Calculated properties

When rhombohedral N7 Sc4 Y3 (space group R3m) is calculated with RPBE (remark: doubtful: it includes the strain energy of another functional's geometry), the energy of formation is -1.83 eV per atom.